Compound	Space group	Case	Theory	Remark	Bulk modulus K [GPa]	measured
V-Cu compound VCu4	C2/m, No. 12	-	DFT-PBEsol	not the ground state	166	-
cubic perovskite BaNbO3	Pm-3m	at 10 GPa	DFT-r2SCAN	-	229	-
La2ZrInO (lanthanum zirconium indium oxide)	P4/mmm, No. 123	-	DFT-PBEsol	-	84	-
Ta-Au compound TaAu5	C2/m, No. 12	-	MACE-MPA-0 (machine-learned potential)	doubtful: it relaxed to a cell whose proportions differ from the given one's by over 8%	149	-
La2NSc2Si2	I4/mmm, No. 139	-	PET-MAD-S 1.6 (machine-learned potential)	-	70	-
MgHg2ZnTe2S2	Fmm2	-	PET-OMat-S (machine-learned potential)	-	43	-
ScHfIrPd	F-43m	-	DFT-HSE06	-	170	-
Ca4Ta2O9 (calcium tantalum oxide)	P6_3/m, No. 176	-	SevenNet-l3i5 (machine-learned potential)	-	98	-
Ba2SrGa2	P-3m1	-	MACE-MPA-0 (machine-learned potential)	-	15	-
Hf3Se (hafnium selenide)	Cmcm, No. 63	-	SevenNet-0 (machine-learned potential)	doubtful: it relaxed to a cell whose proportions differ from the given one's by over 8%	116	-
Al2TaNbO8 (aluminum tantalum niobium oxide)	Immm, No. 71	-	DFT-PBEsol	-	223	-
NbNi2	I4/mmm	-	MACE-MPA-0 (machine-learned potential)	-	187	-
MgHgCd2Te4	Cm	-	PET-OMat-S (machine-learned potential)	-	33	-
Sc-Zr-Cd-Zn compound ScZrCdZn	P4mm, No. 99	-	DFT-PBEsol	-	93	-
W-Mo-Ru compound W2MoRu	Fm-3m, No. 225	-	PET-OMAD-S (machine-learned potential)	-	294	-
Sc-Co-Al compound Sc2Co2Al	Immm, No. 71	-	DFT-PBEsol	-	125	-
AsMg4P2Rb	P4/mmm, No. 123	-	DFT (LDA)	-	32	-
Gd6O12Te	R-3, No. 148	-	DFT-PBEsol	-	147	-
AsHKNa	P3m1, No. 156	-	MACE-MPA-0 (machine-learned potential)	-	19	-
Cd4HgSeTe4	R3m	-	Stillinger-Weber (force field)	-	45	-
Rb2MgCdF6 (rubidium magnesium cadmium fluoride)	Fm-3m, No. 225	-	DFT-PBEsol	-	67	-
Ba2HfTaO6 (barium hafnium tantalum oxide)	Fm-3m, No. 225	-	PET-OMAD-S (machine-learned potential)	-	180	-
S3SeTeZn5	P1, No. 1	-	DFT-PBEsol	-	69	-
Nb-Cu-Zn compound NbCuZn2	P4/mmm, No. 123	-	DFT-HSE06	-	129	-
B8 barium oxide	-	-	DFT-PBEsol	-	76	BaO (Fm-3m): bulk modulus 70.7 GPa (298 K, adiabatic)
Ta-Cu compound TaCu	P-6m2, No. 187	-	DFT-PBEsol	-	177	-
Pb7STe6	R-3m, No. 166	-	MACE-MPA-0 (machine-learned potential)	-	39	-
Cs4Mg2SnSi (cesium magnesium tin silicide)	Amm2, No. 38	-	DFT-PBEsol	-	12	-
CsRbK2Cl4	P2/m	-	DFT-HSE06	-	15	-
Y-Pd-Cu compound Y3PdCu2	P4/mmm, No. 123	-	DFT-PBEsol	-	84	-
Ba-Ca-Hg-Al compound BaCaHg2Al2	P-3m1, No. 164	-	DFT-HSE06	-	44	-
Hf3TaPd2Sb6	Fmm2	-	PET-MAD-S 1.6 (machine-learned potential)	-	109	-